Cs<sub>3</sub>PSeS<sub>2</sub> (space group Cm, No. 8), ordered, space group Cm, 33% unlike pairs by vdW-DF3-opt1 (remark: doubtful: it includes the strain energy of another functional's geometry) => ΔE relative to the Cm ordered structure (67% unlike pairs) -0.099 meV/atom
CdIn<sub>2</sub>SnAs<sub>3</sub>P (space group Cm, No. 8), ordered, space group Cm, 50% unlike pairs by PET-OMAD-S (machine-learned potential) => ΔE relative to the Cm ordered structure (67% unlike pairs) 9.333 meV/atom
Mg2AgGaTe3Se (space group Cc) by AM05 (remark: doubtful: it includes the strain energy of another functional's geometry) => ΔE relative to the Cm ordered structure (67% unlike pairs) 14.53 meV/atom
Li<sub>2</sub>HgSiS<sub>3</sub>Se (space group P1, No. 1) by DFT (PBEsol) => ΔE relative to the Cm ordered structure (67% unlike pairs) 0.931 meV/atom